Computed values

[r²SCAN+rVV10 on rescaled rev-vdW-DF2 geometries] Pt in place of one Si atom 2.8 Å below the Si/Ti-terminated C54-TiSi2(131) surface, axes a < b < c (remark: the same calculation in rev-vdW-DF2 missed its lab check on pure metals): Pt-for-Si substitution energy vs. solid platinum and silicon = 0.28 eV, solute segregation energy (zero at the corresponding site 4.6 Å deep, negative where this site is more stable) = -0.53 eV